| Formula | Space group | Theory | Magnetic moment [μB/atom] |
|---|---|---|---|
| tetragonal AlLiCs2As2 | P-4m2 | r²SCAN+rVV10 | 0.00 |